DFT results

compound	case	method	remark	initial-state O 1s binding-energy shift (relative to its element's mean in the defect-free film) [eV]	initial-state O 1s binding-energy shift (relative to the same atom without the defect) [eV]
low-density non-crystalline InGaZnO₄ (mass density 5.53 g/cm³)	O atom (bonded to 2 Ga and 1 Zn; 3.98 Å from the defect) at an O vacancy (charge 0; the missing O was bonded to 2 In and 1 Ga; nearest metals In at 1.5 Å, Ga at 1.7 Å, In at 2.5 Å, Zn at 3.2 Å and In at 3.5 Å)	r2SCAN	not checked against measurements; a learned potential made the glass; with the core hole its sign may differ	-0.32	0.07